## amorphous mixed oxide of indium, gallium and zinc in the atomic proportions 2:3:1, H atom (neighbours Ga at 1.65 Å (which has 4 O), In at 2.29 Å (5 O); nearest O at 2.63 and 2.63 Å) at an O vacancy holding one H (charge 0; as H on metal; the missing O was bonded to 2 In and 2 Ga; nearest metals Ga at 2.0 Å, Ga at 2.0 Å, In at 2.5 Å, In at 2.5 Å and In at 3.5 Å)
DFT (r2SCAN) results
remark: not checked against measurements; a learned potential made the glass; this form is never the stable one in HSE06
Fermi contact term of the ¹H hyperfine interaction: 96 MHz
principal value of A(¹H) with the smallest magnitude: 89.0 MHz
principal value of A(¹H) with the second-largest magnitude: 91.0 MHz
strongest principal hyperfine coupling to the hydrogen-1 nucleus: 107 MHz

## amorphous mixed oxide of indium, gallium and zinc in the atomic proportions 3:2:1, H atom (neighbours Ga at 1.64 Å (which has 4 O), Zn at 1.68 Å (3 O); nearest O at 2.43 and 2.59 Å) at an O vacancy holding one H (charge 0; as H on metal; the missing O was bonded to 1 In, 1 Ga and 2 Zn; nearest metals Zn at 1.9 Å, Ga at 1.9 Å, Zn at 2.4 Å, In at 2.4 Å and Ga at 2.6 Å)
DFT (r2SCAN) results
remark: not checked against measurements; a learned potential made the glass; this form is never the stable one in HSE06
Fermi contact term of the ¹H hyperfine interaction: 17.9 MHz
principal value of A(¹H) with the smallest magnitude: 14.6 MHz
principal value of A(¹H) with the second-largest magnitude: 15.7 MHz
strongest principal hyperfine coupling to the hydrogen-1 nucleus: 23.3 MHz